| Formula | System | Theory | Remark | Shortest edge of the pseudocubic cell [Å] | Middle edge of the pseudocubic cell [Å] | Longest edge of the pseudocubic cell [Å] |
|---|---|---|---|---|---|---|
| Lu:HfO₂ in the antipolar Pbca phase, 6.25 cation% Lu, with compensating V_O on 1.56% of O sites | on a (111) polar-phase template at +2% epitaxial strain, in its own energetically favored orientation, one Hf₃₀Lu₂O₆₃ quasirandom configuration | LDA | not checked against measurements | 5.010 | 5.065 | 5.219 |
| antipolar orthorhombic (Pbca) Hf0.5Zr0.5O2 | clamped to the polar phase's (101) plane at 0% biaxial strain, in its own lowest orientation, one quasi-random Hf16Zr16O64 cell | r2SCAN+rVV10 | not checked against measurements | 5.040 | 5.062 | 5.233 |
| antipolar orthorhombic (Pbca) HfO2 with Y on 12.5% of the cation sites and compensating vacancies on 3.12% of the O sites, with the dopants filling adjacent cation planes in turn, normal to the polar phase's c axis | stress-free, Hf28Y4O62 cell | r2SCAN+rVV10 | - | 5.042 | 5.100 | 5.220 |
| ZrO₂:Ge,Ti (6.25 and 6.25 cat%, respectively) in the monoclinic P21/c phase | zero external stress, random alloy modelled by one Zr₂₈Ge₂Ti₂O₆₄ SQS | r2SCAN+rVV10 | not checked against measurements | 5.104 | 5.134 | 5.339 |
| non-polar orthorhombic (Pbcn) HfO2 with N on 1.56% of the anion sites and F on 1.56% of the anion sites | no external stress, supercell composition Hf₃₂O₆₂NF | r2SCAN | not checked against measurements | 4.910 | 5.226 | 5.740 |
| polar orthorhombic (Pca21) HfO₂ with Be on 3.12% of the cation sites and compensating vacancies on 1.56% of the O sites | on a (001) polar-phase template at +2% epitaxial strain, in its own energetically favored orientation, one Hf₃₁BeO₆₃ quasirandom configuration | PBEsol | not checked against measurements | 4.965 | 5.133 | 5.334 |
| oxygen-deficient antipolar Pbca ZrO₂ with cation fractions of 3.12% La and 3.12% Sc compensated by vacancies at 1.56% of the oxygen positions | zero external stress, random alloy modelled by one Zr₃₀LaScO₆₃ SQS | r2SCAN+rVV10 | not checked against measurements | 5.039 | 5.107 | 5.269 |
| P21/c Hf₀.₅Zr₀.₅O₂ co-doped with 12.5% Ta on the cation sublattice and 6.25% N on the anion sublattice | zero external stress, random alloy modelled by one Hf₁₄Zr₁₄Ta₄O₆₀N₄ SQS | r2SCAN | not checked against measurements | 5.117 | 5.175 | 5.309 |
| tetragonal HfO₂ (P42/nmc) doped with carbon on 3.12% of the anion sites, charge-balanced by oxygen vacancies on 3.12% of the O sites | no external stress, supercell composition Hf₃₂C₂O₆₀ | HSE06 | not checked against measurements; the tetragonal cell is distorted, and is tetragonal only on average | 5.078 | 5.093 | 5.155 |
| K:Hf₀.₅Zr₀.₅O₂ in the antipolar Pbca phase, 6.25 cation% K, with compensating V_O on 4.69% of O sites | zero external stress, random alloy modelled by one Hf₁₅Zr₁₅K₂O₆₁ SQS | PBEsol | not checked against measurements | 4.998 | 5.123 | 5.251 |
| antipolar orthorhombic (Pbca) ZrO2 with N on 3.12% of the anion sites and compensating vacancies on 1.56% of the O sites | clamped to the polar phase's (111) plane at -2% biaxial strain, in its own lowest orientation, Zr32O61N2 cell | r2SCAN+rVV10 | not checked against measurements | 5.016 | 5.065 | 5.220 |
| Er:HfO₂ in the antipolar Pbca phase, 6.25 cation% Er, with compensating V_O on 1.56% of O sites | on a (111) polar-phase template at 0% epitaxial strain, in its own energetically favored orientation, one Hf₃₀Er₂O₆₃ quasirandom configuration | r2SCAN | not checked against measurements | 5.051 | 5.084 | 5.238 |
| monoclinic (P21/c) ZrO2 with Y on 6.25% of the cation sites and Mo on 3.12% of the cation sites | stress-free, one quasi-random Zr29Y2MoO64 cell | PBEsol | not checked against measurements | 5.138 | 5.220 | 5.303 |
| polar orthorhombic (Pca21) ZrO₂ with Nd on 6.25% of the cation sites and compensating vacancies on 1.56% of the O sites | on a (001) polar-phase template at +2% epitaxial strain, in its own energetically favored orientation, one Zr₃₀Nd₂O₆₃ quasirandom configuration | LDA | not checked against measurements | 4.973 | 5.140 | 5.339 |
| HfO₂ in the tetragonal P42/nmc phase with 3.12% strontium and 3.12% tungsten substitution on the cation sublattice | zero external stress, random alloy modelled by one Hf₃₀SrWO₆₄ SQS | r2SCAN+rVV10 | not checked against measurements; the tetragonal cell is distorted, and is tetragonal only on average | 5.070 | 5.081 | 5.190 |
| monoclinic (P21/c) Hf0.5Zr0.5O2 with Ca on 3.12% of the cation sites and Ta on 6.25% of the cation sites | stress-free, one quasi-random Zr15Hf14Ta2CaO64 cell | r2SCAN+rVV10 | not checked against measurements | 5.105 | 5.208 | 5.270 |